Calculated properties

Q: What does r2SCAN+rVV10 give for tetragonal La5ON4 (space group I4/m, tetragonal)?
A: The formation energy is -2.0 eV/atom.

Q: What does DFT (r2SCAN) give for monoclinic RbZn2GaSe3S (space group C2/c, monoclinic)?
A: The formation energy is -1.0 eV/atom.

Q: What does DFT (r2SCAN) give for rhombohedral Lu3Bi13O24 (space group R3, rhombohedral)?
A: The formation energy is -1.7 eV/atom.

Q: What does r2SCAN+rVV10 give for trigonal Cs2ScZr5N8 (space group P-3m1, trigonal)?
A: The formation energy is -1.7 eV/atom.

Q: What does DFT (r2SCAN) give for AuGeP (space group R3m)?
A: The formation energy is -0.1 eV/atom.

Q: What does hybrid DFT (HSE06) give for Cd3SiO4F2 (space group Pnma)?
A: The formation energy is -2.1 eV/atom.

Task: estimate the DFT (r2SCAN) result for BaCaPd4Si4 (space group Pmma).
Answer: formation energy -0.7 eV/atom

Task: estimate the DFT (PBEsol) result for Li7BaBi (space group P3m1).
Answer: formation energy -0.2 eV/atom

Task: estimate the r2SCAN+rVV10 result for Pb3TaF11 (space group Fmmm).
Answer: formation energy -3.0 eV/atom

Q: What does r2SCAN+rVV10 give for monoclinic KTmZrSe4 (space group P21/c, monoclinic)?
A: The formation energy is -1.8 eV/atom.

Task: estimate the DFT (r2SCAN) result for trigonal Na4Ta3B8 (space group P-3m1, trigonal).
Answer: formation energy -0.4 eV/atom

Task: estimate the r2SCAN+rVV10 result for K6Sc3Sb7Se18 (space group P-31m) (no spin).
Answer: formation energy -1.0 eV/atom

Q: What does DFT (r2SCAN) give for rhombohedral Rb4Bi2Hf2O9 (space group R-3m, rhombohedral)?
A: The formation energy is -2.3 eV/atom.

Q: What does DFT (r2SCAN) give for Hf4C3N (space group Pm-3m)?
A: The formation energy is -1.4 eV/atom.

Task: estimate the r2SCAN+rVV10 result for Li5Be4Mo8Si12N32 (space group C2/m).
Answer: formation energy -1.1 eV/atom

Task: estimate the hybrid DFT (HSE06) result for alpha-ZnAl2S4.
Answer: formation energy -1.2 eV/atom

Q: What does DFT (r2SCAN) give for trigonal SmZr2N3 (space group P-3m1, trigonal)?
A: The formation energy is -1.9 eV/atom.

Q: What does r2SCAN+rVV10 give for tetragonal LaOs2B2 (space group I4/mmm, tetragonal)?
A: The formation energy is -0.4 eV/atom.

Q: What does r2SCAN+rVV10 give for orthorhombic CsAgI2 (space group Cmcm, orthorhombic)?
A: The formation energy is -1.0 eV/atom.

Q: What does hybrid DFT (HSE06) give for tetragonal NaLiZnSiTe4 (space group I-4, tetragonal)?
A: The formation energy is -0.6 eV/atom.

Q: What does r2SCAN+rVV10 give for Hg32Be7RhSe40 (space group P-4)?
A: The formation energy is -0.3 eV/atom.

Q: What does r2SCANh give for tetragonal KZr2N3 (space group I4/mmm, tetragonal)?
A: The formation energy is -1.6 eV/atom.

Task: estimate the DFT (r2SCAN) result for trigonal Ra2Zr6N9 (space group P-3, trigonal).
Answer: formation energy -1.6 eV/atom

Q: What does HSE06+D3 give for hexagonal GeO2 (space group P63/mmc, hexagonal)?
A: The formation energy is -0.9 eV/atom.
In the lab, GeO2 (phase not stated) shows a formation enthalpy of -580 kJ/mol (298 K).

Task: estimate the DFT (r2SCAN) result for Hf3Cu2Sn (space group P4/nmm).
Answer: formation energy -0.1 eV/atom

Q: What does DFT (r2SCAN) give for triclinic GdY7Si8O28 (space group P1, triclinic)?
A: The formation energy is -3.5 eV/atom.

Q: What does hybrid DFT (HSE06) give for GaCr2VO6 (space group C2/c)?
A: The formation energy is -2.3 eV/atom.

Q: What does DFT (r2SCAN) give for rhombohedral InGe3Te4 (space group R-3m, rhombohedral)?
A: The formation energy is -0.1 eV/atom.

Task: estimate the r2SCANh result for hexagonal Rb3GdMgHfO6 (space group P-6c2, hexagonal).
Answer: formation energy -2.7 eV/atom

Q: What does rev-vdW-DF2 give for monoclinic MoS3 (space group P21/m, monoclinic)?
A: The formation energy is -0.4 eV/atom.
As measured, MoS3 (phase not stated) has a formation enthalpy of -61.2 kcal/mol (298 K).

Task: estimate the DFT (r2SCAN) result for pyrochlore AgSbO3.
Answer: formation energy -1.2 eV/atom

Q: What does DFT (r2SCAN) give for La3Pd3Sn2 (space group Cmcm)?
A: The formation energy is -0.9 eV/atom.